Computed values

* pyrite PtN2: LAK volume per atom 9.7 A^3/atom
* tetragonal BeZnGe2N4 [I-4]: DFT (r2SCAN) calculated smallest direct gap 2.869 eV